DFT results

Within PBEsol ΔSCF on r2SCAN+rVV10 geometries, a surface Hf atom (bonded to 3 O and 4 F, and to N of the adsorbate; 2.0 Å below the adsorbate-free surface's top heavy atom) beside intact adsorbed HNMe2 on fluorinated (-111) facet of m-HfO2 (θ_F = 18.3 nm⁻²) (coverage 0.76 per nm²) (remark: its lab check passed, but had no case like this; the surface is metastable, as it has a lower form; a bond of the surface opens; less sure for a transition metal in a compound) is found to have a core-level Hf 4f7/2 binding-energy shift (relative to the substrate's own line) of 0.94 eV.